First-principles data

We ran DD-r2SCAN on the (V_Hf–V_O) defect complex in m-hafnium oxide (O sublattice position coordinated by 3 Hf atoms, mean separation 2.08 Å, total spin magnetization 1 μB (charge state -1), 0 μB (charge state -2)) (remark: one charge is never the lowest (negative U); the carrier changes its orbital on the way; such barriers missed their lab check, and real ones can be far lower) and found that its classical electron trapping barrier from configuration-coordinate potential energy curves, defect charge -1 before capture is 1.44 eV and its Marcus electron-capture barrier, q = -1 is 1.39 eV.